Crystal, Space group, Case, Functional, Principal ¹³C hyperfine coupling constant of smallest magnitude [MHz], ¹³C hyperfine tensor eigenvalue with the second-largest absolute value [MHz], A(¹³C) principal value (largest in magnitude) [MHz], Core-polarization contribution to the ¹³C isotropic hyperfine coupling constant [MHz]
4H-carborundum, "P63mc, no. 186", "C-C pair (C_Si–C_i), 4H polytype, charge +1, spin 1/2, on the quasi-cubic site of Si, about Cs symmetry, nucleus: C with 1 C at 1.47 Å and 3 Si at 1.92 to 2.04 Å, 2.41 Å from the atom with the most spin", HSE06, 29.7, 29.9, 37.5, -1.59
cubic diamond (carbon), -, "substitutional Ir dopant, charge 0, spin 1/2, about C3v symmetry, nucleus: C with 4 C at 1.54 to 1.56 Å, 3.08 Å from the atom with the most spin, mean of 3 alike", HSE06, 7.56, 7.71, 9.50, -0.06